Computed values

diamond-cubic Ge (space group Fd-3m, No. 227), (111) surface plane, 9.9 Å film, hydrogen-capped
functional: PET-OMAD-S (machine-learned potential)
surface energy referenced to the bulk and molecular H2: 0.278 J m⁻²

tetragonal SrZrO3 (space group I4/mcm)
functional: PBE
cell parameter a: 5.809 Å
cell parameter along the c axis: 8.402 Å
ρ: 5.314 g/cc
mean nearest-neighbour (NN) spacing: 2.209 Å
average distance from Zr to its 6 nearest neighbors: 2.107 Å
experiment: a = 5.85, c = 8.295 Å (tetragonal, high-temperature form, above 900 C), density = 5.3 g/cm³ (tetragonal perovskite, 1173 K, theoretical density)

Ga3Al3As3Sb2P (space group P31m, No. 157)
functional: r²SCAN+D3(BJ)
volume: 23.9 Å³ per atom

SnGeO4 (space group P2/c, No. 13), (001) surface plane, 10.1 Å film
functional: r2SCAN
ionisation energy: 7.74 eV

GeSiO4 (space group Pc)
functional: HSE06@PBE
calculated maximum bandgap in the neighbourhood of the Fermi energy: 6.451 eV
calculated occupied-unoccupied gap: 6.451 eV

rutile ZnF2 (space group P42/mnm, No. 136)
functional: HSE06@PBE
calculated Eg: 6.09 eV
experiment: band gap = 7.0 eV

Si-III, hydrogen substitutional, 1 in 32
functional: PBE
cell parameter a: 6.628 Å
average bond length at the dopant site (4 nearest neighbors): 2.394 Å
relative change in volume per atom: -1.236 %

Na2LiSbO4 (space group P-6m2)
functional: PBEsol
remark: without LO-TO splitting
maximum zone-center phonon frequency (no LO-TO splitting): 781 cm^-1

PdNiSi2 (space group Pmm2), (110) surface, 4.6 Å film
functional: MACE-MPA-0 (machine-learned potential)
surface energy γ: 0.81 J m⁻²

Pt2NiCuAl5 (space group P3m1), (11-20) surface, 8.1 Å film
functional: PBEsol
mean nearest-neighbour (NN) spacing: 2.428 Å
slab thickness between the outermost nuclei: 6.420 Å
closest atom–atom distance: 2.374 Å

hafnium zirconium platinum sulfide Hf2ZrPtS8 (space group P-1, No. 2)
functional: PET-OMat-S+D3(BJ) (machine-learned potential)
Hill shear modulus: 29.46 GPa
Hill-averaged Young's modulus: 72.96 GPa
frequency of the highest optical mode at Γ in the computed cell: 349.0 cm^-1
Poisson's ratio νH in the Hill approximation: 0.238

Sr2TiRuO6 (space group P4/mmm), N substituting for O (next to 2 Ru), 8.33% N
functional: AM05
electronic density of states near the Fermi level (within about 0.4 eV): 0.155 states/eV per atom